[DFT-r2SCAN] TaMo3C2N2 (space group P-6m2, no. 187), (11-20) face, slab thickness = 7.2 Å: work function Φ = 3.98 eV
[sX-LDA] lead cadmium tin sulfide (PbCdSnS3) (space group P3m1, no. 156), (11-20) face, slab thickness = 8.1 Å: computed band gap Eg = 1.76 eV
[optB86b-vdW] Ca2BiSbO6 (space group R3, no. 146), neutral point defect Bi_i, supercell size: 40 atoms, reference: pure elements (remark: doubtful: it includes the strain energy of another functional's geometry): E_f = 4.47 eV
[DFT-r2SCAN] magnesium silver fluoride (Mg2AgF5) (space group Cmcm, no. 63), neutral point defect Va_F (site 1 of 3), supercell size: 48 atoms, reference: pure elements: E_f = 5.72 eV
[vdW-DF3-opt2] intermetallic MgRhNiIn (space group F-43m, no. 216): DOS within ~0.4 eV of EF = 0.449 states/eV per atom
[r²SCAN+SOC] intermetallic Pd6CuBi (space group P4/mmm, no. 123), point defect Sb_Bi, substituted fraction x = 1/4: substitution energy E_sub = -0.80 eV
[r²SCAN+D3(BJ)] Zn2In2S5 (space group R3m), sheet, 2 layers (remark: doubtful): work function Φ = 3.50 eV
[vdW-DF3-opt1] sodium technetium iodide (Na2TcI6) (space group R-3, no. 148): DOS within ~0.2 eV of EF = 1.155 states/eV per atom